Computed values

Formula; Symmetry; Case; Method; Result
O5 W1 Zn2; P2_12_12_1; spin polarisation off; r²SCAN; "density 5.98 g/cm³; cohesive energy 5.11 eV/atom"
Ba3Zn3N4; P-62m; -; r²SCAN; "density 4.85 g/cm³; energy above competing phases 315 meV/atom; cohesive energy 3.20 eV/atom"
ZnFe2GeN4; Pmn21; -; r²SCAN; "density 5.58 g/cm³; energy above competing phases 47 meV/atom; cohesive energy 4.43 eV/atom"
Ba3 P4 Ru2; C2/c; -; r²SCAN; "density 5.24 g/cm³; energy above competing phases 154 meV/atom; cohesive energy 4.58 eV/atom; states at Fermi level 0.25 per eV per atom"
Co2 Sc1 Sn1; Fm-3m; -; r²SCAN; "density 7.78 g/cm³; energy above competing phases -16 meV/atom; cohesive energy 4.55 eV/atom; states at Fermi level 0.26 per eV per atom"
BaV4TlAs4; P4/mmm; -; r²SCAN; "density 6.31 g/cm³; cohesive energy 3.99 eV/atom; states at Fermi level 0.282 per eV per atom"
ScIn3N4; P63mc; -; r²SCAN; "density 6.05 g/cm³; energy above competing phases 80 meV/atom; cohesive energy 4.34 eV/atom"
C3 Mn2 V2; Cmcm; -; r²SCAN; "density 6.18 g/cm³; cohesive energy 5.76 eV/atom; states at Fermi level 0.513 per eV per atom"
Ga2 Mo1 Si1; I-4; -; r²SCAN; "density 6.32 g/cm³; energy above competing phases 126 meV/atom; cohesive energy 4.15 eV/atom; states at Fermi level 0.30 per eV per atom"
SrMg3In; Fm-3m; -; r²SCAN; "density 3.42 g/cm³; energy above competing phases 42 meV/atom; cohesive energy 2.08 eV/atom; states at Fermi level 0.36 per eV per atom"
C1 Si1 Ti3; Pnma; spin polarisation off; r²SCAN; "density 4.54 g/cm³; cohesive energy 6.14 eV/atom; states at Fermi level 0.54 per eV per atom"
Cu1 In4 Ir4; Imm2; -; r²SCAN; "density 12.91 g/cm³; energy above competing phases 142 meV/atom; cohesive energy 4.71 eV/atom; states at Fermi level 0.50 per eV per atom"
C1 Ca1 V1; P4/nmm; -; r²SCAN; "density 2.76 g/cm³; energy above competing phases 89 meV/atom; cohesive energy 5.13 eV/atom; states at Fermi level 0.75 per eV per atom"
Co6 In1 N3; P4mm; -; r²SCAN; "density 5.26 g/cm³; energy above competing phases 100 meV/atom; cohesive energy 4.44 eV/atom; states at Fermi level 0.49 per eV per atom"
Ba3 Ge12 Ir12 K2 Na2 Sr1; P4mm; -; r²SCAN; "density 9.19 g/cm³; energy above competing phases 18 meV/atom; cohesive energy 5.07 eV/atom; states at Fermi level 0.27 per eV per atom"
Ir1 O6 Ru2; P4_2/mnm; -; r²SCAN; "density 8.61 g/cm³; energy above competing phases 0 meV/atom; cohesive energy 5.21 eV/atom; states at Fermi level 0.31 per eV per atom"